DFT results

GGA-PBE predicts that LuLaO3 (space group C2/m) (+1.5% [010] uniaxial strain, lateral dimensions fixed) has a conduction-band effective mass of 1.37 m_0. PBE+D3(BJ) predicts that Bi3SbSe3Te3 (space group Pm) has a conduction-band effective mass of 0.11 m_0. GLLB-SC predicts that HgCdS2 (space group Cm) (uniaxial strain ∥ [100]: -0.5%) has a conduction-band effective mass of 0.10 m_0. revPBE gives Al2GeSiO7 (space group Cm) a conduction-band effective mass of 0.46 m_0. GGA-PBE gives AlFeBi2O6 (space group R3) (remark: not the ground state) a conduction-band effective mass of 3.76 m_0. r²SCAN+D3(BJ) gives ZrSnS2Se2 (space group P3m1) a conduction-band effective mass of 0.46 m_0. rSCAN predicts that SnNb2Pb3O9 (space group Pm) (remark: doubtful) has a conduction-band effective mass of 1.68 m_0. PBE+D3 predicts that SnGeSi2O8 (space group P3) (biaxially strained by +2.4% in the (0001) plane, cell otherwise fixed) has a conduction-band effective mass of 0.64 m_0. GGA-PBE predicts that SrLi4Se2Br2 (space group P4/mmm) (uniaxial strain ∥ [110]: -0.75%) has a conduction-band effective mass of 0.68 m_0. GGA-PBEsol predicts that GeSiO4 (space group C222_1) (+2% [001] uniaxial strain, lateral dimensions fixed) has a conduction-band effective mass of 0.53 m_0. WC predicts that GaFeCs2S4 (space group C2) (-1.5% (001) biaxial strain) (remark: doubtful) has a conduction-band effective mass of 3.58 m_0. LDA gives ZnTiBr6 (space group R-3) (remark: doubtful) a conduction-band effective mass of 1.37 m_0. GGA-PBEsol predicts that Ca3BPO3 (space group P6_3/mmc) has a conduction-band effective mass of 0.31 m_0. PW91 predicts that Cd4SeTe3 (space group P3m1) (+2% (0001) biaxial strain) has a conduction-band effective mass of 0.05 m_0. GGA-PBE predicts that Zn3Cs2N2Se (space group P6/mmm) has a conduction-band effective mass of 0.23 m_0. optB88-vdW gives PbSnTl2I6 (space group P4/m) a conduction-band effective mass of 0.18 m_0. GFN1-xTB (tight binding) gives Mo3WS6Se2 (space group Cm) (at 2 GPa) (remark: doubtful: it relaxed to a cell whose proportions differ from the given one's by over 8%) a conduction-band effective mass of 0.96 m_0. GGA-PBE predicts that ZrHfSn2O6 (space group Fm-3m) has a conduction-band effective mass of 0.25 m_0. LDA (VWN) predicts that a sheet of VReS4 has a conduction-band effective mass of 0.51 m_0. LDA predicts that Cd3Zn3S5Se (space group P3m1) (+3% uniaxial strain along [11-20], other dimensions held) has a conduction-band effective mass of 0.11 m_0. GGA-PBEsol gives TiCuLi2NaSe4 (space group P-42m) a conduction-band effective mass of 1.11 m_0. GGA-PBE predicts that NbGaPb2O6 (space group P4/mmm) (+1% (100) biaxial strain) (remark: doubtful) has a conduction-band effective mass of 0.41 m_0. GGA-PBE gives defect chalcopyrite Ga2ZnSe4 (space group I-4) a conduction-band effective mass of 0.13 m_0. LDA gives MnCr2O4 (space group I41md) a conduction-band effective mass of 1.54 m_0.